1. Ti2OsO6 (Pmn21): r²SCAN+U (remark: without spin-orbit coupling) computed energy band gap 0.17 eV
2. half-Heusler ScPdBi: HSE06 computed energy band gap 0.35 eV
3. LaYFe2Rh2GeSi3 (P4mm): r²SCAN computed energy band gap 0.00 eV
4. AlHTe (P21/c): r²SCAN+rVV10 computed energy band gap 2.07 eV
5. bismuth indate (BiInO3) (Cmc21): r²SCAN computed energy band gap 2.34 eV
6. Li2Ba2Mn6P4OSe2 (I4/mmm): HSE06 computed energy band gap 1.26 eV
7. platinum sesquioxide (Pt2O3) (Cccm): r²SCAN computed energy band gap 0.00 eV
8. AgTiVO5 (P212121): r²SCAN computed energy band gap 1.67 eV